Computed values

r²SCAN gives Ca substituting for Al at the (110) antiphase boundary in aluminum arsenide in F4̄3m (after sliding sideways from the ideal structure, charge -1) a d_min(Ca–X) at the site nearest the fault plane, X = any neighboring atom of 2.897 Å and a shortest interatomic distance to Ca at a site far from the fault of 2.74 Å. r²SCAN predicts that an extra Ca atom in fluorosilicate glass (SiOF) with 7% F (charge +2, mean over cells' lowest sites) (remark: this method missed its lab check; the glass is a bond-switching model) has a shortest Ca–X distance (X = any atom) of 2.30 Å. r²SCAN predicts that an extra Ca atom in amorphous silicon oxycarbide with 9% C and no H (charge 0, mean over cells' lowest sites) (remark: this method missed its lab check; the glass is a bond-switching model) has a shortest Ca–X distance (X = any atom) of 2.16 Å. r²SCAN gives one excess Ca atom in hydrogenated a-SiCN at 39 at.% H (charge +1, mean over cells' lowest sites) (remark: this method missed its lab check; the glass is a bond-switching model; charge or spin leaves the guest in some cells) a shortest Ca–X distance (X = any atom) of 2.32 Å. r²SCAN gives an extra Ca atom in amorphous Si3N4 (charge 0, mean over cells' lowest sites) (remark: this method missed its lab check; a learned potential made the glass; the guest binds to a flaw of the glass in some cells) a shortest Ca–X distance (X = any atom) of 2.30 Å. r²SCAN predicts that an extra Ca atom in amorphous SiOₓ with x = 1.5 (charge +1, mean over cells' lowest sites) (remark: this method missed its lab check; the glass is a bond-switching model) has a shortest Ca–X distance (X = any atom) of 2.37 Å. r²SCAN predicts that an extra Ca atom in amorphous SiO2 of ordinary density, built by bond switching (charge +2, mean over cells' lowest sites) (remark: this method missed its lab check; the glass is a bond-switching model) has a shortest Ca–X distance (X = any atom) of 2.37 Å. r²SCAN predicts that an excess Ca atom dissolved in methylated organosilicate (SiCOH), one –CH3 per Si (charge +2, mean over cells' lowest sites) (remark: this method missed its lab check; the glass is a bond-switching model) has a shortest Ca–X distance (X = any atom) of 2.34 Å.